Calculated properties

DFT-r2SCAN run on FeVMoO7 (P-1, No. 2) finished: E_f = -2.12 eV atom⁻¹
PET-OMat, quasi-harmonic to first order (on a structure that the potential relaxed and DFT didn't) run on BaU2O7 (I41/amd, No. 141) finished: αL (directional avg., 300 K, ML potential) = 14.3 ppm/K, mean Grüneisen constant at room temperature using a machine-learned force field = 1.31, αa(300 K) from a machine-learned interatomic potential = 4.8 ppm/K, b-axis CTE at room temperature (ML potential) = 4.8 ppm/K, thermal expansion coefficient along the c axis at room temperature from a machine-learned potential = 33.2 ppm/K
HSE06 under pressure (with r²SCAN's cells and pressures) run on CsNa2Pb2Cl7 (P4/mmm, No. 123) finished: HSE06 volume deformation potential of the minimum direct band gap = 3.56 eV
r²SCAN+U+rVV10 run on Mn12F23 (Cmmm) (remark: the magnetic order is undecided) finished: maximum local magnetic moment = 4.26 Bohr magnetons, magnetisation μ0M = 0.00 T, energy of the lowest non-ferromagnetic order relative to the ferromagnetic state = -12 meV per magnetic atom
r²SCAN+U run on Cr5F13 (P-1) finished: volumetric mass density = 3.70 g cm⁻³, formation energy with respect to competing phases = 28 meV/atom
r²SCAN+U run on Cr2OF3 (C2/c, No. 15) finished: calculated minimum direct energy gap = 1.05 eV
DFT-r2SCAN run on CrAlSi (P4/mmm, No. 123) finished: G = 126 GPa, Young modulus = 300 GPa
DFT-r2SCAN run on RaAs2O6 (Fd-3m, No. 227) finished: volumetric mass density = 7.19 g cm⁻³, cohesive energy (E_coh) = 4.51 eV atom⁻¹
DFT-r2SCAN run on Sc6Ni16Si7 G-phase finished: E_f = -0.77 eV atom⁻¹
DFT-r2SCAN run on HoAgSe2 (P-421m, No. 113) finished: volumetric mass density = 7.40 g cm⁻³, formation energy with respect to competing phases = -9 meV/atom; vs measured: HoAgSe2 (tetragonal, AgYbS2 type, I41md): density = 7.42 g/cm³ (X-ray)
r²SCAN+U run on CaNiF5 (Immm, No. 71) finished: atomic volume = 13.8 Å^3/atom
r²SCAN+rVV10 run on CsTaAs2 (I-42d, No. 122) finished: E_f = -0.35 eV atom⁻¹
r²SCAN+rVV10 run on ScPdAs (F-43m, No. 216) finished: atomic volume = 18.7 Å^3/atom
DFT-PBE run on orthorhombic BaI2 (Pnma) finished: calculated minimum direct energy gap = 3.52 eV
DFT-r2SCAN run on Fe2Co2Zn (R-3m) finished: energy of antiparallel relative to parallel spins with identical cell and atomic positions = 169.1 meV per magnetic atom, change in the magnetic energy difference (antiparallel minus parallel) per 1% volume increase = -1.03 meV per magnetic atom, volume change on going from antiparallel to parallel spin order = -0.67 %, ratio of magnetic moment magnitudes, parallel to antiparallel spin order = 1.02
r²SCAN+U+rVV10 run on CsMn3O6 (C2/m, No. 12) finished: atomic volume = 15.2 Å^3/atom